Simulation summary

GaZnAsS in R3m, rhombohedral, -0.8% biaxial strain in the (0001) plane by r²SCAN => volume 21.0 Å³/atom
MgSnF6 in Fm-3m by MS2 => calculated energy gap 5.67 eV
Ni₈Mg in I4/mmm, tetragonal, no spin by GGA-PBEsol => volume 10.9 Å³/atom
AlNi₂PtSc₄ in R3̄m, rhombohedral by HSE => calculated energy gap 0.00 eV
C₆H₅BrN₂ in P1̄, triclinic, at 1 GPa by optPBE-vdW => calculated energy gap 1.93 eV
PtAg₄ in R3̄m, rhombohedral by GGA-PBEsol => formation enthalpy -0.02 eV per atom
NbS₂ in R3̄m, rhombohedral, +2.4% biaxial strain in the (0001) plane, other dimensions held by HSE06+D3(BJ) => DOS within ~0.2 eV of EF 0.587 states/eV per atom, mean magnitude of the group velocity on the Fermi surface 4.872 10⁵ m/s
LuTlRb₂Cl₆ in P4/mmm, tetragonal by r²SCAN => conduction-band effective mass 0.89 mₑ
In₆AlAs₆Bi in R3m, rhombohedral by PBEsol+D3(BJ) => calculated energy gap 0.00 eV
SnBrI in Pnma, +1% biaxial strain in the (001) plane by rVV10 => conduction-band effective mass 0.41 mₑ
C₂₀Br₁₄N₄ in P1̄, triclinic, at 3 GPa by HSE06+D3(BJ) (remark: doubtful) => hole effective mass (harmonic mean over directions) 1.761 mₑ
PbFe₅ in P4/mmm, tetragonal by r2SCAN+rVV10 => volume 14.1 Å³/atom